{"compound": "VZn", "space_group": "P4/mmm", "method": "r²SCAN", "mean interband ε″ (800–2500 nm)": 19}
{"compound": "Au3Ge4La2Sc", "space_group": "P-4m2, #115", "method": "r²SCAN", "mean interband ε″ (800–2500 nm)": 28}
{"compound": "AlRuTi", "space_group": "Cmcm, #63", "method": "r²SCAN", "mean interband ε″ (800–2500 nm)": 24}
{"compound": "MoPdZr2", "space_group": "P4/mmm, #123", "method": "r²SCAN", "mean interband ε″ (800–2500 nm)": 46}
{"compound": "Ag4Ba3Bi4", "space_group": "Immm, #71", "method": "r2SCAN+rVV10", "mean interband ε″ (800–2500 nm)": 9.7}
{"compound": "CrRh2O6", "space_group": "P42/mnm", "method": "r²SCAN", "mean interband ε″ (800–2500 nm)": 12}
{"compound": "B4NbY", "space_group": "P6/mmm, #191", "method": "r²SCAN", "mean interband ε″ (800–2500 nm)": 28}
{"compound": "YZn3Al", "space_group": "I4mm", "method": "r²SCAN", "mean interband ε″ (800–2500 nm)": 23}
{"compound": "CPRu2Tb", "space_group": "Cmcm, #63", "method": "r²SCAN", "mean interband ε″ (800–2500 nm)": 29}
{"compound": "B2Nb2Ni", "space_group": "Cmmm, #65", "method": "r²SCAN", "mean interband ε″ (800–2500 nm)": 34}
{"compound": "As4Ti4Zr3", "space_group": "Immm, #71", "method": "r²SCAN", "mean interband ε″ (800–2500 nm)": 33}
{"compound": "Hf4In5Al2", "space_group": "P2/m", "method": "r²SCAN", "mean interband ε″ (800–2500 nm)": 34}
{"compound": "Hf3Pt4", "space_group": "R-3, #148", "method": "r²SCAN", "mean interband ε″ (800–2500 nm)": 43}
{"compound": "AlInScZr", "space_group": "P4mm, #99", "method": "r²SCAN", "mean interband ε″ (800–2500 nm)": 30}
{"compound": "B2NiTa", "space_group": "Pnma, #62", "method": "r²SCAN", "mean interband ε″ (800–2500 nm)": 41}
{"compound": "Ag2Au3In", "space_group": "Pmmn", "method": "r²SCAN", "mean interband ε″ (800–2500 nm)": 47}